Formula	Space group	System	Method	Remark	Result
TiSi2	Fddd	one extra W atom, kick-out configuration on an Ti site	r2SCAN	-	q_Bader(W) 0.02 e; W site moment, m(W) 0 μ_B; relaxation volume ΔV_rel 21.2 Å³; shortest W-Si interatomic distance 2.51 Å; shortest W-Ti interatomic distance 2.54 Å
cubic BN	-	Ag interstitial (Ag_i)	DD-RSH-CAM	a lower state may be missing; this method missed its lab check	q_max (stable charge states) 3 e
α-Al2O3	R-3c	complex formed by a Ga dopant on an Al site and a Si dopant on an Al site (Ga_Al–Si_Al), charge 0, spin 1/2, about C3 symmetry, nucleus: Ga with 3 O at 1.96 Å, part of the defect and with the most spin	DD-PBE0 on HSE06 geometries	this charge is never the stable one	nuclear quadrupole coupling constant (NQCC) of gallium-69 34.2 MHz; site spin magnetisation (Voronoi-cell integration) 0.453 electrons
wurtzite GaN	P63mc	Cd on Ga's site next to a vacancy of Ga, net spin 2 μB at charge +2 and 1 μB at charge +1	HSE06	the same atoms are lower as another defect; such energies were too low in their lab check	vertical transition energy for radiative electron capture, initial charge state +2 2.08 eV; vertical valence-band-to-defect transition energy, initial charge +2 1.13 eV
amorphous In-Zn-O with In:Zn = 1:3	-	O atom (bonded to 2 In and 2 Zn; 3.14 Å from the defect) at an O vacancy (charge 0; the missing O was bonded to 1 In and 3 Zn; nearest metals Zn at 1.8 Å, Zn at 1.9 Å, In at 2.2 Å, Zn at 2.8 Å and Zn at 3.4 Å)	LAK on r²SCAN geometries	such values missed their lab check; a learned potential made the glass; the sign means little, as η is near 1	¹⁷O quadrupolar coupling constant C_Q -1.00 MHz
β-Ga2O3	C2/m	complex formed by an Al dopant on a Ga site and a Li dopant on a Ga site (Al_Ga–Li_Ga), charge +1, spin 3/2, on the Ga site with 4 O at a mean 1.84 Å and the Ga site with 6 O at a mean 2.00 Å, about C1 symmetry, nucleus: O with 2 Ga at 1.89 to 2.01 Å and 1 Li at 1.93 Å, 3.05 Å from the atom with the most spin	DD-PBE0 on HSE06 geometries	the ground state is unsure	¹⁷O A_iso -20.7 MHz; anisotropic ¹⁷O hyperfine coupling constant b (A∥ = a + 2b) -42.2 MHz; oxygen-17 quadrupole coupling constant (QCC) -12.5 MHz; site spin magnetisation (Voronoi-cell integration) 0.829 electrons
3C-SiC	-	Li dopant on a Si site (Li_Si), q = -1, S = 2/2, without phonon–carrier scattering, n_def = 1×10²⁰ cm⁻³	HSE06 (partly with r²SCAN force constants) + T-matrix and Boltzmann transport	the same calculation in r2SCAN missed its lab check on dopants that give free carriers; the defect's scattering is probably a little low; leaves out scattering by the defect's spin or reorientation; rough, as its electronic state depends on the k-points	mode-averaged phonon-defect scattering rate at ν = 2 THz 0.50 ns⁻¹; mode-averaged phonon-defect scattering rate at ν = 3 THz 2.7 ns⁻¹; mode-averaged phonon-defect scattering rate at ν = 4 THz 9.3 ns⁻¹; mode-averaged phonon-defect scattering rate at ν = 6 THz 61 ns⁻¹; mode-averaged phonon-defect scattering rate at ν = 8 THz 150 ns⁻¹; mode-averaged phonon-defect scattering rate at ν = 12 THz 100 ns⁻¹
reactant complex of the gas-phase protolysis Al(CH3CH(CH3)O)(CH3)2 + N2H4 → Al(CH3CH(CH3)O)(NH2NH)(CH3) + CH4	-	spin multiplicity 1	PBE0-D3(BJ)//ωB97X-D3(BJ)	not checked against measurements	enthalpy minus the summed enthalpies of the isolated reactants, all at 298 K -109.6 kJ mol⁻¹
Ge(100)(2×1) with 0.5 ML OH and 0.5 ML H paired on each dimer, with OH confined to one side of the row	-	C atom (in C5H2F6O2; bonded to O and 2 C, and to O of the surface) of reacted hexafluoroacetylacetone (enol) (turned into C5H3F6O3 (with OH from the slab, on Ge)), coverage = 0.78/nm2	r²SCAN ΔSCF on r²SCAN+rVV10 geometries	its lab check passed, but had no case like this; other products may be lower	C 1s BE (vs. E_vac of the adsorbate-free surface, one-point calibration to experiment) 293.12 eV
zinc-blende GeSi	F-43m	Au on Si's site, ordered model, charge +1, no free-carrier scattering, 1e20 defects/cm³, 300 K, relaxation-time approximation	HSE06 (partly with r²SCAN force constants) + T-matrix and Boltzmann transport	the same calculation in r2SCAN missed its lab check on dopants that give free carriers; rough, as its electronic state depends on the k-points; the real, disordered material conducts heat much less well; rough, as an atom is too loosely held to be harmonic; the force constants are rough	phonon frequency at 50% cumulative lattice thermal conductivity 3.3 THz; cutoff phonon mean free path for 50% accumulation of κ_lat 26 nm
intermediate along the gas-phase ligand metathesis VCl4 + Al(N(CH3)2)3 → V(N(CH3)2)Cl3 + Al(N(CH3)2)2Cl	-	doublet, with both the old and the new bonds, off the path	ωB97X-D3(BJ)	-	molar entropy at 298 K and 1 bar referenced to the isolated reactants -184.6 J/(mol K); Σq_Hirshfeld (atoms of reactant 1) -0.13 e; Nα − Nβ on the first reactant fragment 1.03
adlayer of chd on Ir(100)	-	1.19 nm² cell, chd: 1,3-cyclohexadiene	rev-vdW-DF2	-	work function for an areal density of 3.4 adsorbates per nm² 4.06 eV; mean Bader partial charge summed over each adsorbate, at 3.4 adsorbates per square nanometer -0.24 e